With r2SCAN meta-GGA, we obtain for Zr5C3N2 (space group R-3m, rhombohedral) a magnetization M of 0.00 Bohr magnetons per atom.
Calculations on a (012) slab of ZnAlSbTe (space group Pmm2, orthorhombic) with r2SCAN meta-GGA (remark: may be polar) yield a surface energy γ of 0.56 J m-2.
Calculations on CaAgAs (space group P-62m, hexagonal) with Boltzmann equation in r2SCAN yield an off-diagonal share of the lattice thermal conductivity at room temperature from r2SCAN Boltzmann transport of 9.00 % and an average frequency-normalised phonon broadening at room temperature at the r2SCAN level of 2.9 %.
Calculations on chalcopyrite BeSiAs2 (temperature: 300, mass of: As, mass: 31.0) with Boltzmann equation in r2SCAN, with As's mass set to 31 yield an orientation-averaged phonon thermal conductivity at room temperature from the Boltzmann transport equation using r²SCAN and a modified mass for one element of 104.36 W m⁻¹ K⁻¹, a lattice thermal conductivity along the most conductive direction at room temperature (BTE, r2SCAN, atomic mass of one element changed) of 104.99 W m⁻¹ K⁻¹, a smallest principal component of the lattice thermal conductivity tensor at room temperature from the Boltzmann transport equation with r²SCAN and a modified mass for one element of 103.12 W m⁻¹ K⁻¹, a lattice thermal conductivity anisotropy κ_max/κ_min at room temperature with one element's mass changed (BTE, r2SCAN) of 1.02, an isotopically pure average lattice thermal conductivity at room temperature (r2SCAN, BTE, one element's mass changed) of 106.06 W m⁻¹ K⁻¹ and a r²SCAN BTE mode-averaged phonon linewidth normalized by frequency at room temperature with mass substitution on one element of 0.26 %.
Calculations on a (011) slab of CuZn3InS5 (space group P1, triclinic) with r2SCAN meta-GGA yield a surface energy γ of 0.48 J m-2.
Calculations on Si3As4 (space group P-43m, cubic) with Boltzmann equation in the hybrid HSE06 yield a proportion of lattice thermal conductivity due to interband phonon tunnelling at room temperature (Boltzmann transport, HSE06) of 1.00 %, a highest-to-lowest directional ratio of lattice thermal conductivity κ_l at room temperature obtained by solving the BTE with HSE06 of 1.00, a lattice contribution to the thermal conductivity at room temperature, minimized over direction (Boltzmann equation, HSE06 hybrid functional) of 19.18 W m⁻¹ K⁻¹, a mean frequency-normalised phonon linewidth at room temperature from HSE06 Boltzmann transport of 0.40 % and a κ_l,avg (HSE06, T = 300 K) of 19.18 W m⁻¹ K⁻¹.
With r2SCAN meta-GGA, we obtain for Li2Ga7 (space group Cm, monoclinic) a r2SCAN electronic dielectric constant of 25.61.
With r2SCAN meta-GGA, we obtain for a (116) slab of Mn3Co4Ga (space group I4/mmm, tetragonal) a surface energy γ of 2.24 J m-2.